Calculations on a (010)-oriented film of Mg-Ti-Au compound MgTiAu₄ (about 9 Å thick ({001} on the underlying tetragonal axes), with Cu for the outermost Au) with r2SCAN meta-GGA yield a magnetization M of 0.30 μB/atom.

With HSE06 hybrid DFT, we obtain for the (100) surface of Pt2Ni (space group I4/mmm) (5.4 Å film) a magnetization M of 0.61 μB/atom.

Calculations on the (112̄0) surface of Mn-Ni-Sn compound MnNiSn (space group P6₃/mmc) (4.3 Å film) with DFT (PBEsol) yield a magnetization M of 1.27 μB/atom.

Calculations on Cs2VCl4Br2 (space group I4/mmm) with DFT-LDA yield a magnetization M of 0.11 μB/atom.